First-principles data

Compound; System; Method; Remark; O 1s XPS binding energy referred to the vacuum level of the surface before adsorption and calibrated to a single measured peak [eV]; O 1s chemical shift referenced to the substrate's own O 1s line [eV]
hydroxylated α-cristobalite SiO2(101) (single silanols, 4.9 OH/nm²); "surface O atom (bonded to Si, and to Mo of the adsorbate; 0.1 Å above the adsorbate-free surface's top heavy atom) beside the adsorbed product of the step O-MoOCl3* + H2O → O-MoOCl2(OH)* + HCl (earlier: MoOCl4 binds at O-H and loses Cl as HCl), coverage 0.61 per nm²"; PBEsol ΔSCF on r2SCAN+rVV10 geometries; "its lab check passed, but had no case like this; the product may have lower forms"; 537.44; -0.50